Computed values

Rb2PtAs2 in Cmcm by HSE06 => net magnetic moment μ 0.0 μB/atom
CsCuThSe3 in P21/m by r²SCAN => net magnetic moment μ 0.0 μB/atom
Cu2Mn2GeS5 in C2 by r²SCAN => net magnetic moment μ 0.0 μB/atom
CuBO2 in R-3m by r²SCAN+rVV10 => net magnetic moment μ 0.0 μB/atom